Computed values

crystal	symmetry	functional	result	experiment
orthorhombic LaYO3	Pnma	DFT-r2SCAN	density 6.00 g/cm³; energy above competing phases 16 meV/atom; cohesive energy 7.08 eV/atom	-
Al6O13Sr4	No. 217	r²SCAN+rVV10	density 3.24 g/cm³; energy above competing phases 54 meV/atom; cohesive energy 6.21 eV/atom	-
AlNi3O6	No. 164	r²SCAN+U	density 5.02 g/cm³; energy above competing phases 82 meV/atom; states at Fermi level 0.19 per eV per atom	-
Ga2Mn3O8	No. 12	r²SCAN+U	density 5.08 g/cm³; energy above competing phases 12 meV/atom	-
S3Sm2	No. 62	HSE06+D3	density 6.06 g/cm³; energy above competing phases -80 meV/atom	density = 5.87 g/cm³ (type A)
Ag2GeSeS2	Cc	DFT-r2SCAN	density 5.11 g/cm³; energy above competing phases 17 meV/atom; cohesive energy 3.28 eV/atom	-
Dy2MgO6Ti	No. 14	DFT-r2SCAN	density 7.29 g/cm³; energy above competing phases -6 meV/atom	-
CaNb2O4	Pbcm	DFT-r2SCAN	density 5.47 g/cm³; energy above competing phases 17 meV/atom; cohesive energy 6.65 eV/atom	-
As4Be2SiSn	No. 82	DFT-r2SCAN	density 4.68 g/cm³; energy above competing phases 15 meV/atom; cohesive energy 3.62 eV/atom	-
Hf2InNb	No. 63	DFT-r2SCAN	density 11.37 g/cm³; energy above competing phases 19 meV/atom; cohesive energy 5.55 eV/atom; states at Fermi level 0.83 per eV per atom	-
A15 Nb3Sn	-	DFT-r2SCAN	density 8.84 g/cm³; energy above competing phases -69 meV/atom; cohesive energy 5.87 eV/atom; states at Fermi level 1.38 per eV per atom	density = 8.91 g/cm³ (x-ray lattice parameters)
FePTa	No. 62	r²SCAN+rVV10	density 12.01 g/cm³; energy above competing phases -65 meV/atom; cohesive energy 6.34 eV/atom; states at Fermi level 0.23 per eV per atom	-
orthorhombic CaO3Ti	No. 62	DFT-r2SCAN	density 4.05 g/cm³; energy above competing phases -32 meV/atom; cohesive energy 6.51 eV/atom	density = 4.1 g/cm³ (293 K)
Y3InTe2	Immm	r²SCAN+rVV10	density 6.02 g/cm³; energy above competing phases 20 meV/atom; cohesive energy 4.72 eV/atom; states at Fermi level 0.22 per eV per atom	-
Zn2GeTe4	I-42m	r²SCAN+rVV10	density 5.60 g/cm³; energy above competing phases 17 meV/atom; cohesive energy 2.80 eV/atom	-
delafossite AlAuO2	No. 166	DFT-r2SCAN	density 9.55 g/cm³; energy above competing phases 15 meV/atom; cohesive energy 5.26 eV/atom	-
As3In5Se3	No. 8	r²SCAN+rVV10	density 5.46 g/cm³; energy above competing phases 6 meV/atom; cohesive energy 3.27 eV/atom	-
AcHg2O	No. 11	DFT-r2SCAN	density 10.76 g/cm³; energy above competing phases -63 meV/atom; cohesive energy 3.58 eV/atom; states at Fermi level 0.26 per eV per atom	-
antiperovskite AlCSc3	No. 221	DFT-r2SCAN	density 3.16 g/cm³; energy above competing phases -145 meV/atom; cohesive energy 5.35 eV/atom; states at Fermi level 0.09 per eV per atom	-
Hg2P4SiSn	No. 82	DFT-r2SCAN	density 6.01 g/cm³; energy above competing phases 16 meV/atom; cohesive energy 2.86 eV/atom	-
Al3ZnZr2	No. 194	r²SCAN+rVV10	density 5.29 g/cm³; energy above competing phases 17 meV/atom; cohesive energy 4.71 eV/atom; states at Fermi level 0.50 per eV per atom	-
Co8TaZr3	No. 160	DFT-r2SCAN	density 9.38 g/cm³; energy above competing phases 66 meV/atom; cohesive energy 5.40 eV/atom; states at Fermi level 0.73 per eV per atom	-
C3Ti2Zr2	No. 12	DFT-r2SCAN	density 5.56 g/cm³; energy above competing phases 15 meV/atom; cohesive energy 7.15 eV/atom; states at Fermi level 0.38 per eV per atom	-
F2KO2P	No. 62	DFT-r2SCAN	density 2.51 g/cm³; energy above competing phases 4 meV/atom; cohesive energy 4.63 eV/atom	-